Formula	Space group	System	Theory	Result	experiment
PbSiGe2	Pmn21	(100) surface, 8.4 Å film	r²SCAN+SOC	ionization potential 4.78 eV	-
Sb2Te3	#166	-	r²SCAN+D4	calculated band gap 0.00 eV	band gap = 0.3 eV (rhombohedral)